Formula, Symmetry, System, Functional, Remark, E_surf [J/m^2]
monoclinic Sn2Pb2SeTe3(010) slab, "C2/m, #12", slab thickness = 11.1 Å, DFT (r2SCAN), -, 0.36
tetragonal Mo4W2Ta(110) slab, "I4mm, #107", slab thickness = 8.9 Å, DFT (r2SCAN), -, 3.19
orthorhombic NbYN2(010) slab, "Pnma, #62", slab thickness = 4.9 Å, DFT (LDA), doubtful: it includes the strain energy of another functional's geometry, 2.52
tetragonal CuPd8(110) slab, "I4/mmm, #139", slab thickness = 17.3 Å, EAM (force field), -, 1.67
monoclinic WGeAs(110) slab, "C2/m, #12", slab thickness = 12.1 Å, TPSS, doubtful: it includes the strain energy of another functional's geometry, 1.55
rhombohedral Ni2Se3(10-11) slab, "R-3c, #167", slab thickness = 7.5 Å, AM05, doubtful: it includes the strain energy of another functional's geometry, 0.80
YIrGe, Pnma, "(110) surface, 7.2 Å film", r2SCAN+SOC, doubtful: it includes the strain energy of another functional's geometry, 1.82
KNCO, R3m, "(11-20) surface, 6.2 Å film", DFT-PBEsol, -, 0.18